## ordered W₀.₅Mo₀.₅Si₂ (P2)
DFT (PBEsol) results
unit-cell parameter a: 4.582 Å
lattice constant b: 6.590 Å
c-axis lattice parameter: 7.935 Å
mass density: 8.152 g/cm3
mean nearest-neighbour (NN) spacing: 2.556 Å
conventional unit cell angle β: 90.05 °

## Fe₃Ni₂Pd (C2/m), +1% biaxial strain in the (001) plane
DFT (PBEsol) results
unit-cell parameter a: 10.82 Å
lattice constant b: 2.612 Å
c-axis lattice parameter: 5.159 Å
mass density: 9.195 g/cm3
mean nearest-neighbour (NN) spacing: 2.471 Å
smallest first-neighbour distance of palladium: 2.575 Å

## GeSiTaTi (Pmmm)
DFT (PBEsol) results
unit-cell parameter a: 3.573 Å
lattice constant b: 4.591 Å
c-axis lattice parameter: 7.519 Å
mass density: 8.874 g/cm3
mean nearest-neighbour (NN) spacing: 2.578 Å
smallest first-neighbour distance of tantalum: 2.621 Å

## NbO₆Sr₂Ti (P4/mmm)
DFT (PBEsol) results
unit-cell parameter a: 3.963 Å
c-axis lattice parameter: 7.913 Å
mass density: 5.506 g/cm3
mean nearest-neighbour (NN) spacing: 2.122 Å
smallest first-neighbour distance of strontium: 2.713 Å
maximum distance from Sr to its first-shell neighbors: 2.889 Å

## TaNbMo2S8 (Imm2)
PBE+D3(BJ) results
unit-cell parameter a: 3.224 Å
lattice constant b: 23.96 Å
c-axis lattice parameter: 5.591 Å
mass density: 5.553 g/cm3
mean nearest-neighbour (NN) spacing: 2.430 Å
smallest first-neighbour distance of tantalum: 2.442 Å

## ordered GaP₀.₅Sb₀.₅ (P4̄m2)
DFT (PBE) results
unit-cell parameter a: 4.138 Å
c-axis lattice parameter: 5.878 Å
mass density: 4.820 g/cm3
mean nearest-neighbour (NN) spacing: 2.496 Å
smallest first-neighbour distance of antimony: 2.631 Å
maximum distance from Sb to its first-shell neighbors: 2.631 Å

## cubic FeLaO₃ (Pm3̄m), at 2 GPa
DFT (PBE) results
unit-cell parameter a: 3.862 Å
mass density: 6.999 g/cm3
mean nearest-neighbour (NN) spacing: 2.091 Å
experiment: FeLaO3 (orthorhombic perovskite, Pbnm setting, Pnma) at ambient pressure: density 6.656 g/cm³ (X-ray density)

## GeIn₆N₈Zn (P3m1)
DFT (PBE) results
unit-cell parameter a: 6.975 Å
c-axis lattice parameter: 5.640 Å
mass density: 6.561 g/cm3
mean nearest-neighbour (NN) spacing: 2.035 Å